Computed values

amorphous InGaZnO₄ with an amorphous SiO₂ overlayer (model #2), Zn atom (bonded to 4 O at 1.93 to 2.12 Å; 1.9 Å from the defect's centre; 2.1 Å into the amorphous InGaZnO4 from the interface) at N on O's site with added H (charge +5; spin moment 1 μB; 0.9 Å into the amorphous InGaZnO4 from the interface) in a stack; HSE06 ΔSCF (remark: atoms' shifts narrowly missed their lab check; one small model of the interface; the mean of any spin-split line; includes a wider rearrangement of the stack; an unsure alignment; atoms move off their sites); Zn 2p binding energy shift with respect to the same atom without the defect: 1.58 eV
diamond (C), substitutional iodine (IC), charge state +2, 1 unpaired electron, free-carrier scattering neglected, defect concentration 1 × 10²⁰ cm⁻³; r²SCAN + T-matrix and Boltzmann transport (remark: this method missed its lab check on dopants that give free carriers; leaves out scattering by the defect's spin or reorientation); phonon thermal conductivity at 300 K with the defect's mass mismatch but unchanged force constants: 520 W m⁻¹ K⁻¹; lattice thermal conductivity at 300 K with defect scattering from force-constant changes only: 447 W m⁻¹ K⁻¹
reaction Ni(CH2CHCH2)(Cp)* → Ni(CH2CHCH)(Cp)* + H* on Si-terminated NiSi2(111) precovered with 5.2 CH2CHCH2 per nm², supercell area of 1.15 nm²; harmonic transition-state theory on optB88-vdW//rev-vdW-DF2 (remark: the same calculation in rev-vdW-DF2 missed its lab check on clean surfaces' barriers; the surface itself rearranges; the layer rearranges into a lower form than its reference; the layer has a lower arrangement that the search missed; counts from the reactant's rearranged layer; the top may be too high, as its layer is in a higher form than the reactant's; the search may have missed a lower arrangement of the layer; may be too fast, as any rise to the separated fragments isn't counted); log₁₀ of the forward rate constant k_f (s⁻¹) at 200 °C: -7.7; log₁₀ of the forward rate constant k_f (s⁻¹) at 300 °C: -4.2; log₁₀ of the forward rate constant k_f (s⁻¹) at 400 °C: -1.8
the gas-phase dissociative ionization e⁻ + Si(OMe)3(dmp) → Si(OMe)3 + dmp⁺ (rearranged) + 2 e⁻, dmp: 3-dimethylaminopropyl; B2GP-PLYP-D3(BJ)//ωB97X-D3(BJ) (remark: not checked against measurements); E_th (thermochemical, 0 K): 8.87 eV
F-covered bixbyite In₂O₃(111) with 3.4 F atoms per nm², ligand transfer F* + Al(CH3)3 → CH3* + AlF(CH3)2, which hands CH3 to a top In atom (originally bonded to 3 O and 3 F; already with 1 CH3 in place of as many F), 1.78 nm² supercell; HSE06-D3(BJ)//r²SCAN+rVV10 (remark: not checked against measurements; other bonds change too); overall reaction energy, separated reactants to separated products: -0.30 eV; energy of the adsorbed products relative to the separated reactants, before desorption: -2.89 eV; desorption energy of the gaseous reaction product: 2.59 eV
amorphous In-Ga mixed oxide with a molar In-to-Ga ratio of 2:1, O atom (bonded to 3 In and 1 Ga at 2.06 to 2.34 Å), no defects, quench #5; LAK on r²SCAN geometries (remark: such values missed their lab check; a learned potential made the glass); nuclear quadrupole coupling constant C_Q of ¹⁷O: 1.50 MHz
Rh at a Σ = 19 (116)[1-10] symmetric tilt GB in body-centred cubic Mo, one segregated atom for every 0.61 nm² of boundary; RPBE (remark: the same calculation in r2SCAN missed its lab check); min E_seg vs. substitutional solute in bulk Mo (E_seg < 0: segregation favored): -1.52 eV
Ru(acac)2(CO)₂* → Ru(acac)(CO)₂* + acac* step on Ru(0001) with 23.9 B per 100 Å² preadsorbed, 1.59 nm² cell, acac: acetylacetonate; optB88-vdW//rev-vdW-DF2 (remark: the same calculation in rev-vdW-DF2 missed its lab check on clean surfaces' barriers; the surface itself rearranges; the search may have missed a lower arrangement of the layer; only an estimate, as no saddle converged); forward activation barrier from the adsorbed reactant: 1.86 eV; transition-state energy referenced to the vapor-phase reactant: -0.23 eV
cubic In₂O₃ (space group Ia-3) in which Ta replaces 1.56% of the In atoms (4.8×10²⁰ cm⁻³), uncharged dopants in a regular array, each next to 6 oxygen atoms, r2SCAN lattice as before doping, point symmetry 2 at the dopant, SOC ignored; LAK on r²SCAN geometries (remark: not checked against measurements; another form is close in energy, and other methods may prefer it); doping-induced shift of the lowest VBM-derived level: -0.195 eV; VBM spectral weight (lowest split component): 20 %; shift caused by doping in the second lowest of the levels split from the top of the valence band: -0.002 eV; spectral weight w of the second-lowest-lying state split from the VB edge: 75 %
a-In–Ga–Zn–O with cation ratio In:Ga:Zn = 5:1:3, In atom (bonded to 5 O; 2.72 Å from the defect) at interstitial H (charge +1; as a hydroxyl; nearest metals Zn at 2.4 Å, Zn at 2.5 Å, Zn at 2.5 Å, In at 2.6 Å and In at 2.7 Å); r²SCAN (remark: such values missed their lab check, which had only other elements; a learned potential made the glass; the structure isn't a minimum in HSE06; includes a lasting rearrangement of the glass); quadrupole coupling constant C_Q of ¹¹⁵In: -211 MHz; EFG asymmetry parameter η: 0.70
amorphous In-Ga oxide (In:Ga = 1:5), O atom (bonded to 1 In and 2 Ga; 3.38 Å from the defect) at interstitial H (charge -1; as H on metal; nearest metals In at 1.8 Å, Ga at 2.5 Å, Ga at 2.7 Å, Ga at 2.9 Å and Ga at 3.0 Å); r²SCAN (remark: not checked against measurements; a learned potential made the glass; usually not the lowest form at this charge; without the cell's charged background, about 0.2 eV higher per unit of positive charge; with the core hole its sign may differ); initial-state O 1s binding energy relative to the average for oxygen in the defect-free film: -0.12 eV; initial-state oxygen 1s core-electron binding energy minus that of the same atom without the defect: 0.06 eV
α-Al2O3 in R-3c, interstitial Co, charge +1, spin 1, about S6 symmetry, nucleus: Al with 6 O at 1.84 to 1.97 Å, 3.68 Å from the atom with the most spin, mean of 6 alike; r²SCAN on HSE06 geometries (remark: the sign means little, as η is near 1); ²⁷Al C_Q: -2.13 MHz
AlN(0001) surface with three F atoms per four surface Al atoms, Si atom (in C3H9Si; bonded to 3 C, and to F of the surface) of reacted SiMe3Cl (split into C3H9Si (on F) and Cl (on Al)), coverage = 1.00/nm2; HSE06 ΔSCF on r²SCAN+rVV10 geometries (remark: not checked against measurements; the slab has an unscreened polarization field; other products may be lower); Si 2p3/2 photoelectron line shift in binding energy, with Si coordinated to 3 C and one Cl in TMCS vapor set to zero: 0.26 eV
4H-SiC, scandium–magnesium defect pair (ScSi–MgSi), 4H polytype, charge -1, spin 1, on the hexagonal site of Si and the quasi-cubic site of Si, about C1 symmetry, nucleus: C with 3 Si at 1.85 to 1.86 Å and 1 Mg at 2.14 Å, 3.3 Å from the atom with the most spin; r²SCAN on HSE06 geometries (remark: the ground state is unsure); N↑ − N↓ in the atom's Voronoi cell: 0.471 electrons
amorphous In-Zn oxide (In:Zn = 2:1), O atom (bonded to 2 In and 2 Zn at 1.96 to 2.20 Å), defect-free, quenched sample 5; LAK on r²SCAN geometries (remark: such values missed their lab check; a learned potential made the glass; the sign means little, as η is near 1); nuclear quadrupole coupling constant C_Q of ¹⁷O: 1.85 MHz
β-phase Ga₂O₃ (C2/m) at a doping level of 3.2×10²¹ cm⁻³ (As substituting for 8.33% of the Ga atoms), neutral dopants periodically arranged on C_s sites with 6-fold oxygen coordination, undoped lattice constants from r2SCAN, SOC omitted; TASK on r²SCAN geometries (remark: not checked against measurements); Ē(As p, CB) − E_VBM: 7.37 eV; bottom of the As p level in the conduction band (above the valence band edge): 6.44 eV; E_top of the As p conduction-band level, E − E_VBM: 8.73 eV; As p-level occupancy in the conduction band: 0.0 %; share on As of the As p level in the conduction band: 30 %
h-BN, vacancy–nitrogen defect pair (VB–NB), at the measured lattice, charge 0, spin 1/2, about Cs symmetry, nucleus: B with 3 N at 1.39 to 1.47 Å, 1.39 Å from the atom with the most spin; HSE06 (remark: in a test radical the isotropic part was over 25% off the all-electron value); principal ¹¹B hyperfine coupling constant of smallest magnitude: -2.07 MHz; boron-11 HFC principal value (second largest in magnitude): -11.3 MHz; principal ¹¹B hyperfine coupling constant with the largest absolute value: -15.2 MHz; core contribution to A_iso(¹¹B): 1.77 MHz
reaction Ir(acac)(CO)2* + O* → Ir(acac)(CO)* + CO2* on Ir(100), acac: acetylacetonate; RPBE//rev-vdW-DF2 (remark: this method puts whole depositions too far uphill); surface reaction energy ΔE, each adsorbate in its own cell: 0.42 eV
cation-deficient rocksalt Zn₀.₆₇Mg₀.₃₃O with 4.17% Ge and 4.17% compensating vacancies on the cation sublattice, relaxed lattice parameters and positions (zero stress), one Zn₂₈Mg₁₆Ge₂O₄₈ SQS, no configurational averaging; GGA-PBEsol (remark: the same calculation in r2SCAN+rVV10 missed its lab check); energy relative to the wurtzite phase: 8.3 meV per formula unit
reaction NH* + O* → OH* + N* on Si/Ti-terminated C54-TiSi2(131) (axes a < b < c); r²SCAN+rVV10//rev-vdW-DF2 (remark: not checked against measurements); surface reaction energy ΔE, each adsorbate in its own cell: 1.00 eV
N adsorbed on clean InP(110), coverage 2.7 nm⁻², reaction NH3(g) → N(surface) + 3/2 H2(g), 1.47 nm² supercell; RPBE//r²SCAN+rVV10 (remark: r2SCAN+rVV10 missed its lab check on metals; a rebuilt layer, which a real surface needn't reach); mean reaction energy between zero coverage and this coverage: 1.28 eV
H_i near a-Al₂O₃ on β-Ga₂O₃(-201), 5.0 Å into the β-Ga2O3 from interface 2, bonded to 1 O at charge +1, bonded to 2 Ga at charge -1; HSE06 (remark: one site in one model; shallow levels aren't counted); stable charge across the gap of β-Ga2O3: 1 e
AlInP₂ in #115, substitutional potassium on the aluminum site (KAl); DD-RSH-CAM; nearest-neighbor K-P distance (charge state -2): 2.89 angstrom; K dopant offset from the lattice site at q = -2: 0.73 angstrom
InMe3 adsorbed on fluorinated rutile GeO2(110), with 5.6 terminal F and 5.6 bridging F per nm², coverage 0.93 per nm², reacted: split into InC2H6 (on F) and CH3F (with F from the surface, unbound), 1 In-C bond opened; rev-vdW-DF2//r²SCAN+rVV10 (remark: not checked against measurements; depends on the slab's thickness; other products may be lower); energy of reactive adsorption from the gas phase, negative for exothermic adsorption: -2.13 eV